Calculated properties

r²SCAN+D4 predicts that AlBNP (space group Pmm2) (-3% biaxial strain in the (010) plane) (remark: doubtful) has an energy relative to the unstrained cell of 15.21 meV/atom.
MACE-MPA-0+D3(BJ) (machine-learned potential) predicts that 3R-GaSe (+1.6% [1-100] uniaxial strain) has an energy relative to the unstrained cell of 1.522 meV/atom and a uniaxial stress, positive in tension of 1.233 GPa.
PET-MAD-S 1.6+D3(BJ) (machine-learned potential) gives P2Se (space group P21/m, no. 11) (+1.5% isotropic strain within the (001) plane) an energy relative to the unstrained cell of 3.222 meV/atom and a mean in-plane stress, positive in tension of 1.602 GPa.
GAM predicts that Ba2La4SO7 (space group R3m) (+4.5% biaxial strain in the (0001) plane, other dimensions held) has an energy relative to the unstrained cell of 38.41 meV/atom and a mean in-plane stress, positive in tension of 5.970 GPa.
PET-OMAD-S (machine-learned potential) predicts that TiGeO4 (space group I-4m2, no. 119) (+2% isotropic strain within the (001) plane) has an energy relative to the unstrained cell of 7.425 meV/atom and a mean in-plane stress, positive in tension of 5.280 GPa.
r2SCAN gives ordered Sc0.5In0.5N (space group R-3m, no. 166) (+0.8% isotropic strain within the (0001) plane) an energy relative to the unstrained cell of 1.961 meV/atom and a mean in-plane stress, positive in tension of 3.544 GPa.
PET-OMAD-S (machine-learned potential) predicts that YNbN2 (space group P63/mmc, no. 194) (+4.5% biaxial strain in (0001), no Poisson relaxation) has an energy relative to the unstrained cell of 76.38 meV/atom and a mean in-plane stress, positive in tension of 21.16 GPa.
SevenNet-l3i5 (machine-learned potential) predicts that ordered In0.8Al0.2N (space group Imm2, no. 44) (under uniaxial strain of +2.4% in the [010] direction, other dimensions fixed) has an energy relative to the unstrained cell of 6.226 meV/atom and a uniaxial stress, positive in tension of 5.506 GPa.
r²SCAN+D3(BJ)-ATM gives Hf3S3Se2Te (space group P3m1, no. 156) (+1.5% isotropic strain within the (0001) plane) an energy relative to the unstrained cell of 4.968 meV/atom and a mean in-plane stress, positive in tension of 2.077 GPa.
PBEsol predicts that orthorhombic NiGe (-3% [010] uniaxial strain) (remark: doubtful) has an energy relative to the unstrained cell of 2.372 meV/atom.
GFN1-xTB (tight binding) predicts that GeSi3 (space group Pmmn) (-1.5% biaxial strain in the (001) plane) has an energy relative to the unstrained cell of 4.042 meV/atom and a mean in-plane stress, positive in tension of -1.935 GPa.
EAM (force field) gives TiFeNiAl (space group F-43m) (+4.5% biaxial strain in the (001) plane, other dimensions held) an energy relative to the unstrained cell of 32.07 meV/atom and a mean in-plane stress, positive in tension of 7.204 GPa.